{"formula": "Ta2Fe3Co(10-10)", "sg": "P6_3/mmc", "case": "12.2 Å thick layer", "xc": "LDA", "remark": "doubtful", "vacuum work function [eV]": 4.14}
{"formula": "TaPO5", "sg": "P4/nmm", "case": "neutral vacant tantalum site (Va_Ta), supercell size: 28 atoms, reference: pure elements", "xc": "r²SCAN", "energy of formation [eV]": 20.47}
{"formula": "KInSbH", "sg": "R3m", "case": "(11-20) surface, 13.6 Å film", "xc": "PBEsol", "E_surf [J m-2]": 0.39}
{"formula": "Zr2AuB2", "sg": "Cmmm", "case": "(110) surface, 12.2 Å film", "xc": "r2SCAN+SOC", "remark": "doubtful: it includes the strain energy of another functional's geometry", "E_surf [J m-2]": 2.55}